## hexagonal Ga3Mg3NiPd2 (P-62m)
GGA-PBEsol results
heat of formation: -0.5 eV/atom

## Ti3Pt2Ni (P21/m)
HSE06 results
remark: doubtful: it includes the strain energy of another functional's geometry
heat of formation: -0.8 eV/atom

## rhombohedral NiO6Y2Zn (R-3)
r²SCAN results
heat of formation: -2.5 eV/atom

## Ba2InGaO5 (Ima2)
rMS-RPBEl results
remark: doubtful: it includes the strain energy of another functional's geometry
heat of formation: -2.1 eV/atom

## monoclinic In5MgNi6 (C2/m)
SevenNet-l3i5 (machine-learned potential) results
heat of formation: -0.2 eV/atom

## MoCl3Br (Immm)
HSE06 results
remark: doubtful: it includes the strain energy of another functional's geometry
heat of formation: -0.8 eV/atom

## trigonal F6Hg2Nb (P-31m)
r2SCAN+D3(BJ)-ATM results
heat of formation: -2.5 eV/atom

## YbAuIn2 (Cmcm)
PET-OMat-S (machine-learned potential) results
heat of formation: -0.5 eV/atom

## tetragonal FeHfMnSi2 (I-4m2)
GGA-PBEsol results
heat of formation: -0.6 eV/atom

## monoclinic GeIr4Si3Ti4 (Pm)
r²SCAN results
heat of formation: -1.0 eV/atom

## monoclinic Al2AuZr2 (C2/m)
rev-vdW-DF2 results
heat of formation: -0.6 eV/atom

## cubic Cl6LiLuRb2 (Fm-3m)
LDA results
remark: doubtful: it includes the strain energy of another functional's geometry
heat of formation: -2.3 eV/atom

## rhombohedral S2Sb2Te (R3m), isolated sheet, 1 layer
rVV10 results
heat of formation: -0.2 eV/atom

## Ga4BNP4 (Cm)
r²SCAN results
heat of formation: -0.4 eV/atom

## Hf2TiSnZn2N2 (Amm2)
HSE06 results
heat of formation: -0.4 eV/atom

## Ba3La4O9 (R3)
GGA-PBEsol results
heat of formation: -3.1 eV/atom

## tetragonal AsFLaRh (P4/nmm)
AM05 results
remark: doubtful: it includes the strain energy of another functional's geometry
heat of formation: -2.0 eV/atom

## alpha-nickel molybdate (C2/m)
LDA results
remark: doubtful: it includes the strain energy of another functional's geometry
heat of formation: -1.7 eV/atom
experimental value: formation enthalpy -251.3 kcal/mol (298 K)

## orthorhombic germanium(II) oxide (Pmn21), isolated sheet, 1 layer
SevenNet-0 (machine-learned potential) results
remark: doubtful: it includes the strain energy of another functional's geometry
heat of formation: -1.2 eV/atom

## orthorhombic Al5Co6Ge (Cmmm)
HSE06 results
remark: doubtful: it includes the strain energy of another functional's geometry
heat of formation: -0.4 eV/atom

## monoclinic Al2Co3GeTi2W (Pm)
PET-OMat-S (machine-learned potential) results
heat of formation: -0.3 eV/atom

## hexagonal AsCsNaRb (P63mc)
LDA results
remark: doubtful: it includes the strain energy of another functional's geometry
heat of formation: -0.4 eV/atom

## V5Se4 (I4/m)
MACE-MPA-0 (machine-learned potential) results
heat of formation: -0.6 eV/atom

## monoclinic Bi4Se5Te (Cm)
rVV10 results
heat of formation: -0.3 eV/atom

## monoclinic Ag2Bi2Cs3Rb (Pm)
GGA-PBEsol results
heat of formation: -0.3 eV/atom

## monoclinic NiPd3Se8 (C2/m)
MACE-MPA-0 (machine-learned potential) results
remark: doubtful: it includes the strain energy of another functional's geometry
heat of formation: -0.3 eV/atom

## trigonal MoNbTi (P3m1)
rVV10 results
remark: doubtful: it includes the strain energy of another functional's geometry
heat of formation: -0.1 eV/atom

## monoclinic Mo2S6Te2WZr (Cm)
PET-MAD-S 1.6 (machine-learned potential) results
remark: doubtful: it includes the strain energy of another functional's geometry
heat of formation: -0.9 eV/atom

## monoclinic Al2In2SSe3 (Cm)
r²SCAN results
heat of formation: -0.8 eV/atom

## VPdTe4 (Cm)
rVV10 results
heat of formation: -0.2 eV/atom

## orthorhombic GaIn3P3Sb (Amm2)
GGA-PBEsol results
heat of formation: -0.2 eV/atom

## Ru3Pt2Ni (P3m1)
HSE06 results
remark: doubtful: it includes the strain energy of another functional's geometry
heat of formation: 0.1 eV/atom